Simulation summary

| Compound | Space group | System | Method | Result |
|---|---|---|---|---|
| IrAsSe | P2$_{1}$3 | - | DFT-HSE06 | calculated lowest direct bandgap 2.53 eV; calculated E$_{g}$^SOC 2.08 eV; calculated lowest direct energy gap with spin–orbit effects 2.48 eV |
| ordered La$_{4}$Sb$_{1.5}$As$_{1.5}$ | C2 | Mössbauer hyperfine parameters of 121Sb | r2SCAN+rVV10 | average isomer shift relative to InSb 1.31 mm/s |
| Ni$_{2}$PtZn$_{4}$ | I4/mmm | - | DFT-r2SCAN | ⟨q$_{Bader}$⟩(Ni) -0.18 e; ⟨q$_{Bader}$⟩(Pt) -1.07 e; ⟨q$_{Bader}$⟩(Zn) 0.36 e |
| KTi6S8 | P-3 | - | DFT-r2SCAN | R(450 nm) 37 %; R(550 nm) 34 %; R(633 nm) 42 %; R(650 nm) 42 % |
| YHBr$_{2}$ | R3m | - | r2SCAN+rVV10 | V/N 22.1 Å³/atom |
| SrCa2N | R-3m | - | r2SCAN+rVV10 | average volume of strontium atoms by Bader partitioning 60.5 Å3; average volume of calcium atoms by Bader partitioning 17.1 Å3; average volume of nitrogen atoms by Bader partitioning 24.0 Å3 |
| Ca$_{3}$BiP | C2/c | - | r2SCAN shifted to the HSE06 gap+SOC | calculated optical absorption onset relative to E$_{g}$ 0.19 eV; direct optical absorption onset E$_{onset}$ at 10 μm⁻¹ 1.89 eV; α$_{direct}$ at λ = 589 nm 18 per μm; photovoltaic efficiency limit of a 0.5 μm film from direct optical transitions 29.4 % |
| Ga2TiO5 | Cmcm | - | DFT-r2SCAN | n(O 2p) per atom summed over filled states 4.9; occupied O 2p band centre relative to the VBM -2.27 eV |
| Y$_{8}$IrGe$_{3}$Te$_{4}$ | R$\bar{3}$m | - | r2SCAN+rVV10 | n(Y 4d) per atom summed over filled states 1.9; occupied Y 4d band centre relative to E$_{F}$ -2.69 eV; n(Ir 5d) per atom summed over filled states 8.3; occupied Ir 5d band centre relative to E$_{F}$ -2.61 eV; n(Ge 4s) per atom summed over filled states 1.4; occupied Ge 4s band centre relative to E$_{F}$ -8.06 eV |
| Rb2S2 | P-62m | - | r2SCAN+rVV10 | energy spacing of the two uppermost valence bands 0.00 eV |
| C$_{8}$H$_{10}$ClNO$_{3}$ | P$\bar{1}$ | - | r2SCAN+rVV10 | second-order elastic constant C$_{45}$ 4.8 GPa; second-order elastic constant C$_{46}$ -3.4 GPa; second-order elastic constant C$_{56}$ -0.1 GPa |
| Sr8Ag2Au | C2/m | - | DFT-r2SCAN | electronic density of states N(E$_{F}$) with SO coupling 0.89 per eV per atom |
| Tl$_{2}$Tb$_{2}$HfSe$_{6}$ | C2/m | - | r2SCAN+rVV10 | electron effective mass along [010] 0.33 m_e; electron mass 18° off the [101] direction 1.5 m_e; electron mass 9° off the [10$\bar{1}$] direction 2.7 m_e |
| YI$_{2}$F | Immm | - | r2SCAN+rVV10 | fluorine electric field gradient (V$_{zz}$) 3.63 ×10²¹ V/m²; (V$_{xx}$ − V$_{yy}$)/V$_{zz}$ at the F site 0.02 |
| C$_{14}$H$_{14}$ClN$_{3}$O$_{2}$ | P2$_{1}$ | - | r2SCAN+SOC | valence-band spin-splitting energy 0.00 meV; energy separation of the spin-split conduction bands 0.00 meV |
| CaRuIrB2 | I-4m2 | - | DFT-r2SCAN | real part of the dielectric constant at a wavelength of 633 nm 7.7; ε″(633 nm) 9.1 |
| Sc$_{2}$Ir$_{5}$GaB$_{2}$ | P4/mbm | - | DFT-r2SCAN | n(Ga 4p) per atom summed over filled states 2.4; occupied Ga 4p band centre relative to E$_{F}$ -4.46 eV; n(B 2p) per atom summed over filled states 2.6; occupied B 2p band centre relative to E$_{F}$ -5.45 eV |
| NaBa$_{3}$Pu$_{2}$O$_{9}$ | P1 | - | r2SCAN+U | d$_{NN}$(Pu–O) 1.97 angstrom; d$_{NN}$(Na–O) 2.31 angstrom; d$_{NN}$(Ba–O) 2.70 angstrom |
| C$_{8}$H$_{5}$NO$_{2}$ | P$\bar{1}$ | - | DFT-HSE06 | calculated lowest direct bandgap 3.12 eV; calculated E$_{g}$^SOC 3.09 eV |
| Y3AgGeS7 | P63 | - | DFT-r2SCAN | shear elastic modulus 31.2 GPa; Young's modulus E 81.2 GPa; Poisson ratio 0.30; volumetric mass density 4.44 g/cm3; bulk modulus −V(∂P/∂V) 67.0 GPa; universal anisotropy 0.78 |
| C$_{4}$H$_{3}$N$_{5}$O$_{3}$ | P2$_{1}$/c | - | DFT-HSE06 | calculated lowest direct bandgap 2.52 eV; calculated E$_{g}$^SOC 2.40 eV |
| Heusler Rh2MnSn | Fm-3m | - | DFT-r2SCAN | L* value 72; CIE a* -2; b* value 5; chroma (C*$_{ab}$) 6 |
| Pa2Os2In | P4/mbm | - | DFT-r2SCAN | Fermi-level density of states 0.85 per eV per atom |
| La$_{2}$PtAg | P4/mmm | - | DFT-r2SCAN | average imaginary part of the interband relative permittivity (800–2500 nm) 16 |